First-principles data

## W<sub>2</sub>MoS<sub>4</sub>Se<sub>2</sub>, 2D sheet, -1.5% biaxial strain in its plane
GFN1-xTB (tight binding) results
E<sub>strain</sub>: 5.398 meV/atom
mean in-plane 2D stress (positive = tensile): -1.950 N/m

## CoNiSi<sub>4</sub> (#166), -1.6% biaxial strain in the (0001) plane
DFT (PBE) results
mean density of states in a window of roughly ±0.4 eV centred on E<sub>F</sub>: 0.213 states/eV per atom
E<sub>strain</sub>: 6.984 meV/atom
average in-plane stress (tensile positive): -5.394 GPa

## ZnSiO<sub>3</sub> (#155), +4.5% uniaxial strain along [11-20]
DFT (PBE) results
hole eff. mass (directional harmonic avg.): 1.231 m_e

## Ta3Si4C5Ge2 (Cm)
DFT (PBEsol) results
mean density of states in a window of roughly ±0.4 eV centred on E<sub>F</sub>: 0.258 states/eV per atom

## MnBi2Te4, sheet
HSE06 hybrid DFT results
max. atomic spin moment m<sub>s</sub>: 4.434 Bohr magnetons

## ordered Si<sub>2.5</sub>Ge<sub>0.5</sub>N<sub>4</sub> (#6), +3% biaxial strain in the (001) plane
DFT (PBE) results
length of lattice vector a: 7.948 Å
unit-cell edge length b: 3.044 Å
c-axis lattice parameter: 7.676 Å
density: 3.394 g/cm^3
average nearest-neighbor distance: 1.761 Å
minimum distance from Si to its nearest neighbors: 1.727 Å

## K<sub>5</sub>LiS<sub>6</sub> (#38)
PET-OMAD-S (machine-learned potential) results
atomic volume: 27.7 Å^3/atom

## PbZnS2 (P3m1)
PET-OMat-S (machine-learned potential) results
formation energy from the elements: -0.53 eV per atom